Simulation summary

Lu<sub>2</sub>Ni<sub>12</sub>As<sub>7</sub> (P-6) | r²SCAN (remark: metallic, and in good metals electrons carry most of the heat) | K/μ: 3.18 | compressional wave velocity: 4.98 km s⁻¹ | transverse sound velocity: 2.34 km s⁻¹ | mean acoustic wave velocity: 2.64 km s⁻¹ | Debye temperature: 331 K | κ<sub>L</sub>,min: 0.96 W/mK
Cs<sub>2</sub>Pb<sub>2</sub>Si<sub>2</sub>O<sub>7</sub> (P-3m1) | r²SCAN | per-atom electron population of the occupied Si(3p) states: 0.9 | DOS-weighted average of E − E<sub>VBM</sub> over occupied Si 3p states: -3.79 eV | per-atom electron population of the occupied O(2p) states: 5.1 | DOS-weighted average of E − E<sub>VBM</sub> over occupied O 2p states: -2.07 eV
CaPt<sub>3</sub>O<sub>4</sub> (Pm-3n) | r²SCAN | compression modulus: 208 GPa
BaMgCuGe2 (I-4m2) | r²SCAN | mean interband ε″ (800–2500 nm): 14